Ni$_{3}$Ag$_{2}$IrCu$_{9}$ (space group #8); r2SCAN meta-GGA (remark: doubtful); formation energy per atom 0.18 eV atom⁻¹
CrBi$_{3}$Se$_{6}$S$_{2}$ (space group #12); mBEEF (remark: doubtful: it includes the strain energy of another functional's geometry); formation energy per atom -0.15 eV atom⁻¹
SrPdO3 (space group P63/mmc); DFT (PBEsol); formation energy per atom -1.46 eV atom⁻¹
orthorhombic WTiMo₂Se₈ (space group Imm2, orthorhombic); rev-vdW-DF2; formation energy per atom -0.71 eV atom⁻¹
Sc5FeAg4 (space group P4/mmm); HSE06 hybrid DFT; formation energy per atom -0.16 eV atom⁻¹
RbLiHfF$_{6}$ (space group #149); r2SCAN meta-GGA; formation energy per atom -3.74 eV atom⁻¹
Pt$_{2}$CuAl$_{4}$ (space group #12); r2SCAN meta-GGA; formation energy per atom -0.65 eV atom⁻¹
Nb$_{3}$W$_{2}$Mo$_{3}$ (space group #71); r2SCAN meta-GGA; formation energy per atom -0.12 eV atom⁻¹